According to PBEsol, Pb4CdSeTe4 [I4/mmm] has an average electron effective mass of 0.19 m0.
According to SCAN, YLuLa2O6 [P-3m1] has an average electron effective mass of 0.51 m0.
According to HSE06, RbBrCl2 [R-3m] has an average electron effective mass of 0.96 m0.
At the r²SCAN+rVV10 level, MgSc2SiO6 [R-3] shows an average electron effective mass of 1.89 m0.
At the r2SCAN level, orthorhombic SrSnO3 [Pnma] (+3.6% shear strain between [001] and [010]) shows an average electron effective mass of 0.36 m0.
At the r²SCAN+D3(BJ) level, C16H10ZnN4S4 [C2] (remark: doubtful) shows an average electron effective mass of 3.11 m0.
According to non-SCC DFTB+LJ (tight binding), C20H10N2 [P-1] (external pressure of 4.5 GPa) (remark: doubtful) has an average electron effective mass of 8.28 m0.
At the HSE06 level, Li3CuI4 [Amm2] shows an average electron effective mass of 0.29 m0.